Calculated properties

- low-density a-InGaZnO4 model with ρ = 5.24 g·cm⁻³, Ga atom (bonded to 4 O; 2.77 Å from the defect) at an O vacancy holding one H (charge -1; as H on metal; the missing O was bonded to 2 Ga and 1 Zn; nearest metals Ga at 1.8 Å, Zn at 2.0 Å, Ga at 2.8 Å, Zn at 3.1 Å and Zn at 3.6 Å): LAK on r2SCAN geometries (remark: such values missed their lab check; a learned potential made the glass; it may ionize in a larger cell; metals trap two of the electrons, and in HSE06 such forms are almost never as stable as charge +1) C_Q(⁷¹Ga) 30.9 MHz